[r2SCAN+rVV10] H-covered InP(001)-2×2, neutral Se atom on P's site, one H on each dimer, 1.39 nm² cell (remark: includes a rearrangement of the surface): mean length of the Se atom's bonds to the host (in the top atomic layer (a covered site)) = 2.74 Å